DFT results

crystal & space group & system & theory & result & experiment \\
\hline
CsHg2F3 & P-6m2 & - & r²SCAN+rVV10 & computed band gap 1.03 eV & - \\
Br3PbTl & Cmcm, No. 63 & - & r²SCAN+rVV10 & mean atomic volume 33.9 Å3/atom & - \\
CdGa2Te4 & P-42m, No. 111 & - & r²SCAN+rVV10 & computed minimum direct band gap 1.03 eV & - \\
Rb4PdS & I41/amd & - & r²SCAN+rVV10 & magnetization M 0.00 Bohr magnetons per atom & - \\
S3Sr & P-421m, No. 113 & - & HSE06 & mean atomic volume 22.5 Å3/atom & - \\
PbBeGeO4 & I-4 & - & HSE06 & mean atomic volume 13.6 Å3/atom & - \\
La2Ir2Br & P-6m2 & - & r²SCAN+rVV10 & formation enthalpy -1.18 eV/atom & - \\
LiNbO6W & R3, No. 146 & - & r²SCAN+rVV10 & computed minimum direct band gap 3.40 eV & - \\
Li6PdSi2 & P3m1, No. 156 & - & r2SCAN & crystal density 2.72 g/cm3; E_coh per atom 2.86 eV/atom; DOS at the Fermi level 0.35 per eV per atom & - \\
BaRh4Sn6 & P-6m2, No. 187 & - & r²SCAN, for the best-conducting or the mean polarisation & lowest plasmon excitation energy (polarization-averaged or polarized along the best-conducting direction) 13.31 eV & - \\
D022 NbAl3 & I4/mmm & - & PBEsol & αK_T (PBEsol, 300 K) 3.51 MPa/K; abs(mean αL) (PBEsol, 300 K) 9.0 10⁻⁶/K & - \\
La2Os3Re & P63/mmc, No. 194 & - & r2SCAN & mean atomic volume 19.3 Å3/atom & - \\
DyLiO2 & P21/c, No. 14 & - & r2SCAN & low-frequency dielectric constant 12.0 & - \\
NdRu2Rh2B4 & P-4 & - & PBEsol, from the Fermi surface & ⟨ħω_p⟩ 2.26 eV & - \\
Mg2NaPt2 & I4/mmm, No. 139 & - & r2SCAN & crystal density 7.51 g/cm3; E_coh per atom 3.68 eV/atom; DOS at the Fermi level 0.272 per eV per atom & - \\
Mg4Be3Si3O13 & P-43n & - & r²SCAN+rVV10 & formation enthalpy -3.04 eV/atom & - \\
Ba2GeS10Sb4 & P42/mbc, No. 135 & - & r2SCAN & high-frequency relative permittivity 6.95 & - \\
Cl4NaY & P-1, No. 2 & - & r²SCAN+rVV10 & low-frequency dielectric constant 7.3 & - \\
TiO & P-62m & - & r²SCAN+rVV10 & fraction of incident solar radiation absorbed by a flat surface 47 %; localised surface plasmon Q factor (−ε1/ε2) for 633 nm light 0.00; power reflection coefficient at 633 nm 52 %; reflectance difference between polarizations at 633 nm 0 points & - \\
SbSe2Tl & R-3m, No. 166 & - & HSE06 & computed minimum direct band gap 0.19 eV & SbSe2Tl (monoclinic, P21): band gap = 0.82 eV (single crystal) \\
SrRh2P2 & I4/mmm & - & the learned potential PET-MAD, at its own relaxed structure and not DFT's & MLIP-relaxed volume 18.79 Å3/atom; E_f (MLIP energies, MLIP-relaxed geometries) -1.060 eV/atom; ΔE_MLIP vs. competing phases (all phases MLIP-relaxed) 40 meV/atom & - \\
As2Ba3O5Sc2 & C2/m, No. 12 & - & r2SCAN & crystal density 5.20 g/cm3; E_coh per atom 5.60 eV/atom; DOS at the Fermi level 0.097 per eV per atom & - \\
Ni2ScZr3 & Fmm2, No. 42 & pair: Sc Zr & PET-OMATPES, in a cluster expansion on structures that the potential relaxed and DFT didn't & fraction of antisite defects at 1000 K (ML potential cluster expansion) 75 %; E_ord (MLIP-CE) -2 meV/atom & - \\
HHfNbS4 & P3m1, No. 156 & - & r²SCAN+D4 & crystal density 5.13 g/cm3; energy relative to competing phases 55 meV/atom & - \\